Calculated properties

With RPBE//rev-vdW-DF2, we obtain for adsorbed SiC on Rh(111) (remark: the same calculation in rev-vdW-DF2 missed its lab check) a formation energy E_f with respect to gaseous CH4, SiH4 and H2 of 1.09 eV. With rev-vdW-DF2, we obtain for the cyclo-CCHCHCHCH adsorption structure on Mo(110) (remark: this method missed its lab check) a formation energy with CH4(g) and H2(g) as reference states of 3.90 eV.